First-principles data

- AlGaN2 (space group P3m1, trigonal), neutral aluminum monovacancy (VAl) (site 1 of 3), 48-atom cell: PBEsol (remark: doubtful: the moment doesn't fit the electron count, so bands are partly filled on this k-mesh) calculated widest band gap in the vicinity of the Fermi level 1.448 eV, calculated ε(lowest unoccupied) − ε(highest occupied) 0.000 eV
- VMoC2 (space group R-3m): PET-OMAD-S (machine-learned potential) ΔE_f -0.24 eV atom⁻¹
- GeSnSSe (space group R3m, rhombohedral), (11-20) slab, 6.0 Å film: r2SCAN nearest-neighbor distance averaged over all atoms 2.448 Å, z_max − z_min of the slab's atomic positions 3.883 Å, shortest interatomic distance d_min 2.328 Å
- Pb3La5 (space group P6_3/mcm, hexagonal), lead-site cadmium (CdPb), 16.7% Cd: r2SCAN DOS near E_F (about ±0.4 eV) 1.030 states/eV per atom
- K2Se3 (space group Cmc2_1, orthorhombic), (110) slab, 17.9 Å film: LDA surface energy σ 0.30 J m⁻²
- InCu2ScO4 (space group P2/m, monoclinic): PBE lattice parameter a 5.747 Å, lattice parameter b 3.303 Å, cell length c 6.085 Å
- B19 IrMo, (001) slab, 14.4 Å film: vdW-DF-cx DOS near E_F (about ±0.2 eV) 0.850 states/eV per atom
- rock-salt TaC (space group Fm-3m), (001) surface, 9.0 Å film: revPBE DOS near E_F (about ±0.2 eV) 0.317 states/eV per atom
- Ge2SeS3 (space group C2, monoclinic): PET-OMat-S (machine-learned potential) modulus of rigidity (Hill average) 12.31 GPa, isotropic Young's modulus in the Voigt–Reuss–Hill (VRH) scheme 30.11 GPa, highest Gamma-point phonon wavenumber of the calculated cell 374.3 1/cm, E_mix (ref. GeSe2 and GeS2, both I-42d) 2.850 meV atom⁻¹
- CdGeAs2, (110) film, about 8 Å thick (on the ordered crystal's own axes), with P for the outermost As: r2SCAN electron affinity χ 4.44 eV
- MgCaO4 (space group P2_1/c, monoclinic): HSE06@PBE calculated widest band gap in the vicinity of the Fermi level 5.841 eV, calculated ε(lowest unoccupied) − ε(highest occupied) 5.841 eV
- ZnCl2 (space group R-3m, rhombohedral), sheet, 2 layers: PBE+D3(BJ) electron affinity χ 3.41 eV
- GaIn2As3 (space group I-4m2, tetragonal): PBEsol volume 26.3 Å^3/atom
- FeBiO2S (space group P4mm, tetragonal): r2SCAN max. atomic spin moment m_s 3.684 μ_B
- MgKP (space group P4/nmm, tetragonal), neutral potassium monovacancy (VK), 24-atom cell: PBEsol avg. 1NN radial relaxation around the defect (+ outward, − inward) -0.056 Å, largest displacement magnitude among host-lattice atoms 0.164 Å
- AlGaPSb (space group P3m1, trigonal), aluminum-site cadmium (CdAl), 11.1% Cd: PBEsol lattice parameter a 4.073 Å, cell length c 6.848 Å, avg. dopant–NN distance (4 neighbors) 2.649 Å, lattice volume change on a per-atom basis 0.347 %
- Sn2SSe3 (space group Pc, monoclinic): r2SCAN+D3(BJ) volume 25.5 Å^3/atom
- niccolite (NiAs), (11-20) slab, 9.1 Å film: revPBE+SOC calculated electronic band gap 0.00 eV [observed: bulk NiAs (niccolite, P63/mmc): band gap = 0 eV (metallic, no gap)]
- WSeTe (space group P6_3mc, hexagonal), sheet, 1 layer: PBE (remark: doubtful) E_vac − E_VBM 5.20 eV
- Ga2InScO6 (space group R3, rhombohedral): PBEsol lattice parameter a 5.209 Å, cell length c 13.89 Å
- anatase-type ZrO2, (110) slab, 4.2 Å film: PBE (remark: doubtful: it includes the strain energy of another functional's geometry) surface energy σ 1.66 J m⁻² [observed: ZrO2 (monoclinic, P21/c): mean surface energy = 1.9 J/m² (surface enthalpy, derived from calorimetric data)]
- MoTiSeTe3 (space group P3m1, trigonal), neutral molybdenum-on-titanium antisite (MoTi), 24-atom cell: LDA (remark: doubtful) net spin magnetisation per cell 0.294 μ_B, max. atomic spin moment m_s 0.156 μ_B
- Al2YLaO6 (space group R32, rhombohedral), neutral oxygen monovacancy (VO) (6-fold site), 40-atom cell, from the pure elements: SevenNet-0 (machine-learned potential) formation energy E_f 7.45 eV
- wurtzite HgTe (space group P6_3mc, hexagonal), (10-10) slab, 8.0 Å film: PBEsol E_vac − E_VBM 4.91 eV [observed: HgTe (F-43m): ionisation energy = 5.5 eV (photoelectric threshold)]
- AgCo (space group R-3m, rhombohedral), (11-20) slab, 8.0 Å film: PBEsol surface energy σ 1.41 J m⁻²
- tetragonal LaC2: PBE+D3(BJ) DOS near E_F (about ±0.2 eV) 0.344 states/eV per atom, avg. Fermi velocity v_F 7.133 10⁵ m/s
- In2NAs (space group P3m1, trigonal), nitrogen-site silicon (SiN) (site 1 of 2), 25% Si: r2SCAN+D3(BJ) DOS near E_F (about ±0.4 eV) 0.157 states/eV per atom
- rocksalt BaS (space group Fm-3m, cubic), (001) slab, 12.9 Å film: HSE06@PBE E_vac − E_VBM 4.89 eV [observed: BaS (cubic, Fm-3m): ionisation energy = 4.9 eV (298 K, photoelectric threshold)]
- InGa2Al3P6 (space group Cm), Zn substituting for Ga (site 2 of 2), 1 in 6: r2SCAN calculated widest band gap in the vicinity of the Fermi level 1.765 eV, calculated ε(lowest unoccupied) − ε(highest occupied) 0.000 eV
- Zn2MnCa (space group P4/nmm, tetragonal): MACE-MPA-0 (machine-learned potential) (remark: doubtful: it relaxed to a cell whose proportions differ from the given one's by over 8%) volume 21.0 Å^3/atom
- NiClI (space group R3m, rhombohedral), sheet, 1 layer: PBE+D3(BJ) max. atomic spin moment m_s 1.367 μ_B
- CdSiP2 (space group R3m, rhombohedral), (11-20) slab, 7.8 Å film: PBEsol electron affinity χ 4.67 eV